{"compound": "orthorhombic MgSiN2", "space_group": "Pna21", "method": "PET-OMAD-S (machine-learned potential)", "volume [Å³ per atom]": 10.7}
{"compound": "SnHf₂SiO₈", "space_group": "I4̄m2, #119", "system": "(001) in-plane biaxial strain of -3%", "method": "DFT (LDA)", "volume [Å³ per atom]": 11.2}